Calculated properties

formula	space group	method	mean atomic volume [Å³ per atom]
CoNiGeSi	Pmm2, No. 25	r2SCAN	11.9